La5Se2S5 [C2/m]; r2SCAN meta-GGA; E_f -2.43 eV per atom
SrY9Ga2S8 [P2/m]; DFT (PBEsol); E_f -1.84 eV per atom
CaHgMo2O8 [I-4]; r2SCAN meta-GGA; E_f -2.15 eV per atom
W24N47Cl [C2]; r2SCANh; E_f -0.24 eV per atom
ZrN [P6_3/mmc]; r2SCAN meta-GGA; E_f -1.96 eV per atom [measured: ZrN (Fm-3m): formation enthalpy = -87 kcal/mol (298 K)]
HgInAlS4 [I-4]; HSE06+D3; E_f -0.77 eV per atom
TiNb2S6 [P-3m1]; vdW-DF-cx; E_f -1.23 eV per atom
LiBiSe2 [Fd-3m]; r2SCAN+rVV10; E_f -0.83 eV per atom